Computed values

Calculations on CaPbCdF6 in P3m1 with r2SCAN+rVV10 yield a mass density of 6.09 g cm⁻³, an energy relative to competing phases of 27 meV atom⁻¹ and an E$_{coh}$ per atom of 4.44 eV per atom.